| Formula | System | Theory | Adsorption selectivity |
|---|---|---|---|
| SiO2 in the SSZ-35 (STF) framework at 1.5 bar and 309 K | 10% SF6, balance N2 | Our DFT code (PBE-D4) | 964 |
| CAN-AlPO4 (440 K, 3 bar) | 10% SF6, balance N2 | VASP (PBE-TS) | 432 |